Al₂Zn₂Ti₂Hf in C2/m, No. 12, (001)-plane biaxial strain: +0.75%; PET-MAD-S 1.6 (machine-learned potential); cell volume per atom 16.4 Å³ per atom
MnCa₂S₃ in C2/m, No. 12, at 6 GPa; vdW-DF; maximum local spin moment 4.212 Bohr magnetons
Pd₂ScSb in P6₃/mmc, No. 194; hybrid DFT (HSE06); theoretical electronic band gap 0.00 eV
Ca3N2 in P-3m1; hybrid DFT (HSE06); theoretical lowest direct band-gap energy E_dir 2.896 eV [expt.: Ca3N2 (α, anti-bixbyite, Ia-3): band gap 1.55 eV]